Compound  Symmetry  Case  Method  Remark  Result  experiment
Na<sub>6</sub>Cl<sub>5</sub>Br  C2/m, No. 12  neutral Br-on-Cl antisite (Br<sub>Cl</sub>) (site 1 of 3), calculated in a cell of 36 atoms  r2SCAN+D4  -  calculated maximum bandgap in the neighbourhood of the Fermi energy 5.394 eV; calculated occupied-unoccupied gap 5.394 eV  -
In<sub>2</sub>B  Pnnm, No. 58  (001) surface, 5.7 Å thick  PBE+D4  -  workfunction 3.88 eV  -
Al<sub>6</sub>Ag  C2/m, No. 12  neutral Al vacancy (V<sub>Al</sub>) (next to 3 Ag and 9 Al), calculated in a cell of 28 atoms  AM05  -  DOS near E<sub>F</sub> (about ±0.4 eV) 0.423 states/eV per atom  -
MnPS<sub>3</sub> (manganese phosphorus trisulfide)  -  neutral P-on-Mn antisite (P<sub>Mn</sub>) in a sheet, calculated in a cell of 30 atoms  HSE03  not the ground state; doubtful: the step to a band edge, which was taken from another method's bands, may not hold here  calculated maximum bandgap in the neighbourhood of the Fermi energy 1.436 eV; calculated occupied-unoccupied gap 0.000 eV  -
ordered Sb<sub>2</sub>Se<sub>1.5</sub>Te<sub>1.5</sub>  C2/m, No. 12  -  PBEsol  -  bulk modulus K 34 GPa  -
GaS  P-6m2  sheet, 4 layers  PBE+D4  -  calculated lowest direct bandgap 1.768 eV  bulk GaS (P63/mmc): smallest direct gap = 2.8 eV (298 K, approximate one-photon absorption edge)
MgV<sub>2</sub>O<sub>6</sub> (magnesium metavanadate)  C2/m, No. 12  (110) surface, 6.5 Å thick  PBEsol  -  CBM depth below vacuum 4.97 eV  -
NbIr3  Pm-3m  (111) surface, 4.5 Å film  PET-OMAD-S (machine-learned potential)  -  specific surface energy 2.51 J m⁻²  -